Simulation summary

Q: What does HSE06 on r²SCAN geometries give for a Zn atom (bonded to 4 O; 3.51 Å from the defect) at interstitial H (charge -1; as H on metal; nearest metals In at 1.8 Å, Ga at 2.7 Å, Zn at 2.8 Å, Ga at 3.1 Å and In at 3.3 Å) in low-density a-InGaZnO$_4$ model with ρ = 4.75 g·cm⁻³ (remark: such values missed their lab check; a learned potential made the glass; usually not the lowest form at this charge; the sign means little, as η is near 1)?
A: The quadrupole coupling C_Q of ⁶⁷Zn is 30.6 MHz.

Task: estimate the HSE06 on r²SCAN geometries result for a Zn atom (bonded to 4 O; 3.15 Å from the defect) at an O vacancy holding one H (charge +1; as H on metal; the missing O was bonded to 1 In, 1 Ga and 2 Zn; nearest metals Zn at 1.6 Å, In at 2.0 Å, Ga at 2.5 Å, Zn at 3.1 Å and Zn at 3.3 Å) in amorphous InGaZnO_x (In/Ga/Zn molar ratio 1/1/2) (remark: such values missed their lab check; a learned potential made the glass; includes a lasting rearrangement of the glass).
Answer: quadrupole coupling C_Q of ⁶⁷Zn -11.8 MHz

Q: What does LAK on r²SCAN geometries give for a Zn atom (bonded to 4 O at 1.87 to 2.04 Å) in amorphous Ga-Zn oxide (Ga:Zn = 1:5) (defect-free, quenched sample 2) (remark: such values missed their lab check; a learned potential made the glass)?
A: The quadrupole coupling C_Q of ⁶⁷Zn is -18.8 MHz.

Task: estimate the r²SCAN result for a Zn atom (with a share of the trapped electrons; neighbours O at 1.99, 1.99 and 2.01 Å; nearest metal Zn at 2.64 Å; 1.71 Å from the defect) at an O vacancy (charge 0; the missing O was bonded to 4 Zn; nearest metals Zn at 1.7 Å, Zn at 1.8 Å, Zn at 2.0 Å, Zn at 2.1 Å and Zn at 2.8 Å) in amorphous InGaZnO_x (In/Ga/Zn molar ratio 1/1/4) (remark: such values missed their lab check; a learned potential made the glass).
Answer: quadrupole coupling C_Q of ⁶⁷Zn -5.5 MHz and field-gradient asymmetry η 0.77

Q: What does LAK on r²SCAN geometries give for a Zn atom (neighbours O at 1.94, 1.97 and 2.04 Å; H at 1.69 Å; nearest metal Zn at 2.92 Å; 1.69 Å from the defect) at interstitial H (charge -1; as H on metal; nearest metals Zn at 1.7 Å, Zn at 1.7 Å, Ga at 2.6 Å, Zn at 2.7 Å and Ga at 3.0 Å) in amorphous In-Ga-Zn oxide (In:Ga:Zn = 1:3:6) (remark: such values missed their lab check; a learned potential made the glass; usually not the lowest form at this charge)?
A: The quadrupole coupling C_Q of ⁶⁷Zn is -18.1 MHz and the field-gradient asymmetry η is 0.41.

Task: estimate the r²SCAN result for a Zn atom (bonded to 4 O at 1.91 to 2.21 Å) in amorphous InGaZnO_x (In/Ga/Zn molar ratio 2/1/1) (defect-free, melt-quenched sample 5) (remark: such values missed their lab check; a learned potential made the glass).
Answer: quadrupole coupling C_Q of ⁶⁷Zn 30.2 MHz and field-gradient asymmetry η 0.10

Task: estimate the HSE06 on r²SCAN geometries result for a Zn atom (bonded to 4 O; 3.21 Å from the defect) at interstitial H (charge -1; as a hydroxyl; nearest metals In at 2.3 Å, In at 2.7 Å, Zn at 2.8 Å, In at 2.8 Å and Zn at 3.0 Å) in amorphous indium-zinc oxide (1:1 In:Zn) (remark: such values missed their lab check; a learned potential made the glass; it may ionize in a larger cell; metals trap two of the electrons, and in HSE06 such forms are almost never as stable as charge +1; includes a lasting rearrangement of the glass).
Answer: quadrupole coupling C_Q of ⁶⁷Zn 13.9 MHz

Q: What does LAK on r²SCAN geometries give for a Zn atom (bonded to 4 O at 1.93 to 2.15 Å) in amorphous gallium-zinc oxide (2:1 Ga:Zn) (defect-free, melt-quenched sample 2) (remark: such values missed their lab check; a learned potential made the glass)?
A: The quadrupole coupling C_Q of ⁶⁷Zn is 25.4 MHz.

Task: estimate the LAK on r²SCAN geometries result for a Zn atom (bonded to 5 O at 1.99 to 2.14 Å) in amorphous InGaZnO_x (In/Ga/Zn molar ratio 4/2/3) (defect-free, melt-quenched sample 1) (remark: such values missed their lab check; a learned potential made the glass).
Answer: quadrupole coupling C_Q of ⁶⁷Zn -10.3 MHz

Task: estimate the LAK on r²SCAN geometries result for a Zn atom (bonded to 4 O; to 5 O without the defect; 3.42 Å from the defect) at an O vacancy (charge 0; the missing O was bonded to 2 In and 2 Zn; nearest metals In at 1.4 Å, Zn at 2.1 Å, In at 2.7 Å, Zn at 3.2 Å and Zn at 3.3 Å) in amorphous indium-zinc oxide (1:3 In:Zn) (remark: such values missed their lab check; a learned potential made the glass; includes a lasting rearrangement of the glass).
Answer: quadrupole coupling C_Q of ⁶⁷Zn -15.0 MHz

Task: estimate the HSE06 on r²SCAN geometries result for a Zn atom (bonded to 3 O; to 4 O without the defect; 3.18 Å from the defect) at an O vacancy holding two H (charge +2; as one H on metal and a hydroxyl; the missing O was bonded to 1 In, 1 Ga and 1 Zn; nearest metals Zn at 1.7 Å, Ga at 2.0 Å, In at 2.8 Å, Zn at 3.3 Å and Zn at 3.3 Å) in amorphous InGaZnO_x (In/Ga/Zn molar ratio 5/1/6) (remark: such values missed their lab check; a learned potential made the glass).
Answer: quadrupole coupling C_Q of ⁶⁷Zn 50.7 MHz

Task: estimate the r²SCAN result for a Zn atom (bonded to 4 O; 3.36 Å from the defect) at interstitial H (charge -1; as H on metal; nearest metals In at 1.8 Å, Zn at 1.9 Å, In at 2.3 Å, Ga at 2.5 Å and Zn at 3.4 Å) in amorphous InGaZnO_x (In/Ga/Zn molar ratio 5/1/3) (remark: such values missed their lab check; a learned potential made the glass; usually not the lowest form at this charge).
Answer: quadrupole coupling C_Q of ⁶⁷Zn 14.5 MHz and field-gradient asymmetry η 0.86